## In₃Ni₂Sc₃ (No. 189)
r2SCAN results
average atomic basin volume of scandium from Bader analysis: 11.6 Å^3
average atomic basin volume of nickel from Bader analysis: 20.0 Å^3
average atomic basin volume of indium from Bader analysis: 25.6 Å^3

## lutetium scandate (No. 62)
r2SCAN results
average atomic basin volume of lutetium from Bader analysis: 12.0 Å^3
average atomic basin volume of scandium from Bader analysis: 8.1 Å^3
average atomic basin volume of oxygen from Bader analysis: 13.2 Å^3

## Cu₃Pt₄ (No. 12)
r2SCAN results
average atomic basin volume of platinum from Bader analysis: 16.2 Å^3
average atomic basin volume of copper from Bader analysis: 10.5 Å^3

## C₁₀H₁₈O₃ (No. 2)
r2SCAN+rVV10 results
average atomic basin volume of carbon from Bader analysis: 7.7 Å^3
average atomic basin volume of hydrogen from Bader analysis: 6.1 Å^3
average atomic basin volume of oxygen from Bader analysis: 16.5 Å^3